Simulation summary

rev-vdW-DF2 run on IrO(acac) adsorbed on the Ir(211) surface, acac: acetylacetonate finished: shortest bond from adsorbate Ir to surface Ir = 2.57 Å, nearest-neighbour C_ads–Ir_surf distance = 2.17 Å, nearest-neighbour O_ads–Ir_surf distance = 2.00 Å, maximum C-C bond length within the adsorbate = 1.51 Å, internal Ir-O bond length of the adsorbate = 2.11 Å, largest C-O bond length inside the adsorbate = 1.36 Å